r2SCAN+rVV10 predicts that the reaction Hf(NMe2)4 → C8H23HfN4* + H* (by C-H scission; Hf(NMe2)4 = tetrakis(dimethylamido)hafnium) at a full inhibitor layer of p-toluidine (bound by toluidine → C7H8N* + ½ H2; 2.0 per nm²) on W (110), bare (1.48 nm² cell) (remark: an unconfirmed saddle; the inhibitors move aside, over an unknown barrier) has a Bader charge of the reacting W atom at the transition state of 0.23 e, a Bader charge of the reacting C atom at the transition state of 0.17 e and a Bader charge of the reacting H atom at the transition state of -0.21 e.